{"compound": "bare Cu(111) vs. a-SiO₂ (4.1 OH/nm²)", "system": "initial uptake of (cyclopentadienyl)trimethoxohafnium after the inhibitor bis(dimethylamino)dimethylsilane (100 Pa; a layer with a one-molecule gap in each cell wherever it stays), partial pressure of the precursor: 10 Pa", "method": "transition-state theory on rev-vdW-DF2//r2SCAN+rVV10 (no better than guessing on published processes)", "remark": "this method missed its lab check on sticking probabilities; first steps on ideal surfaces, not a film's selectivity; one patch of a glass that a learned potential made; the limits are for a further step that takes 1 s or no time; the slab has a lower form; this approach missed its lab check on selectivity; uptake on SiO2 is rough", "log10 uptake-rate ratio, Cu(111) over SiO₂, at 150 °C (lower bound)": -3.0, "log10 uptake-rate ratio, Cu(111) over SiO₂, at 250 °C (lower bound)": -4.3, "upper limit of log10(R_Cu(111)/R_SiO₂) for uptake at 150 °C": -1.8, "upper limit of log10(R_Cu(111)/R_SiO₂) for uptake at 250 °C": -1.2}